Calculated properties

Within rVV10, Zn8Te3Se5 (Cm) is found to have a bulk elastic modulus of 28 GPa. LaAuS2 (C2/m) was studied in PBEsol, where its bulk elastic modulus equals 40 GPa. Within PBEsol, monoclinic FeBi2SnO6 (P21/c) is found to have a bulk elastic modulus of 152 GPa. monoclinic IrGeSe (P21) was studied in PET-OMAD-S (machine-learned potential), where its bulk elastic modulus equals 144 GPa. Within HSE06, tetragonal RbLiCdTe2 (I-4m2) is found to have a bulk elastic modulus of 19 GPa. Within MACE-MPA-0 (machine-learned potential), monoclinic Sr2Pd2Zn3 (C2/m) is found to have a bulk elastic modulus of 46 GPa. Within rVV10, triclinic FeTaNbS6 (P1) is found to have a bulk elastic modulus of 52 GPa. Within PET-OMat-S (machine-learned potential), tetragonal Ti4Nb3WCu4 (I4mm) is found to have a bulk elastic modulus of 144 GPa. Within PBEsol, monoclinic Li4Ba2SrCaBi4 (C2/m) is found to have a bulk elastic modulus of 32 GPa. Within SevenNet-l3i5+D3(BJ) (machine-learned potential), monoclinic Y2NBr3 (C2/m) is found to have a bulk elastic modulus of 23 GPa. Within rVV10, trigonal RuPdPtO6 (P312) is found to have a bulk elastic modulus of 78 GPa. La6InSn2 (P-62m) was studied in PBEsol, where its bulk elastic modulus equals 48 GPa.